formula	system	method	remark	min E_seg vs. substitutional solute in bulk Rh (E_seg < 0: segregation favored) [eV]
Ti at the Rh Σ3 (111)[11̄0] symmetric tilt GB (fcc)	one solute per 0.75 nm² of boundary area	PBEsol	the same calculation in r2SCAN missed its lab check	-0.10